First-principles data

[r²SCAN+rVV10] Cu₄TiTe₄ (P4̄3m): net spin moment = 0.00 μB per atom
[r2SCAN] HgIn₃₂Sn₈S₃₁ (P1): net spin moment = 0.00 μB per atom
[r2SCAN] AcInO₃ (P6₃cm): net spin moment = 0.00 μB per atom
[r2SCAN] Cs₃AsO (Cm): net spin moment = 0.00 μB per atom
[r2SCAN] Cs₂Nb₇O₁₈ (P3̄m1) (remark: the magnetic order is undecided): net spin moment = 0.01 μB per atom
[r2SCAN] Ti₄Fe₉Ga₃ (Pm3̄m): net spin moment = 1.06 μB per atom
[r2SCAN] ZrTa₂Tl (P4/nmm): net spin moment = 0.00 μB per atom
[r²SCAN+rVV10] Ba₃Ge₄ (P4̄m2): net spin moment = 0.00 μB per atom
[r2SCAN] Cs₂PbHf₂O₆ (P2₁): net spin moment = 0.00 μB per atom
[r²SCAN+rVV10] BiInSe₃ (R3m): net spin moment = 0.00 μB per atom
[r2SCAN] V₃CP (Cmcm): net spin moment = 0.00 μB per atom
[r²SCAN+rVV10] Th3P4-type Th₃As₄: net spin moment = 0.00 μB per atom
[r2SCAN] LiMg11Zn4Te16 (I-42m): net spin moment = 0.00 μB per atom
[r²SCANh] Na₂ZnNiO₄ (P2/c): net spin moment = 0.00 μB per atom
[r²SCAN+U+rVV10] Al₇Cr₃Te₁₄ (P3̄) (remark: the magnetic order is undecided): net spin moment = 0.46 μB per atom
[r²SCAN+U] PtWO₄ (P1̄): net spin moment = 0.00 μB per atom
[r²SCAN+rVV10] Be₃ReO₃N₂H (Pm): net spin moment = 0.00 μB per atom
[PBEsol] ordered Hf₀.₅Ti₀.₅TaMoPb (Cmmm): net spin moment = 0.00 μB per atom
[r²SCAN+rVV10] AuSn₂Se₄ (R3̄m): net spin moment = 0.00 μB per atom
[HSE06] BiMg₂InO₆ (R3): net spin moment = 0.00 μB per atom
[HSE06] Hg₃₆O₃₅(O₃) (P1): net spin moment = 0.00 μB per atom
[r2SCAN] SrZrTiTaN4 (R3m): net spin moment = 0.00 μB per atom
[HSE06] Mg₄InSbTe₄ (Imm2): net spin moment = 0.00 μB per atom
[HSE06] Cu₂GeS₃ (Cmc2₁): net spin moment = 0.00 μB per atom
[HSE06] LiBe₂InTe₄ (Pmn2₁): net spin moment = 0.00 μB per atom
[r²SCAN+rVV10] Ca6Ga2As2Se5 (P63/mmc): net spin moment = 0.00 μB per atom
[r²SCAN+rVV10] KZnP (P6₃/mmc): net spin moment = 0.00 μB per atom
[r²SCANh] CdP2 (Pna21): net spin moment = 0.00 μB per atom
[r2SCAN] Pr4Ni25 (R-3m) (remark: 4f moments left out): net spin moment = 0.37 μB per atom
[r²SCAN+rVV10] AgRhS2 (R3m): net spin moment = 0.00 μB per atom
[HSEsol] rock-salt SnTe (Fm3̄m): net spin moment = 0.00 μB per atom
[r2SCAN] BaPd2Se3 (P212121): net spin moment = 0.00 μB per atom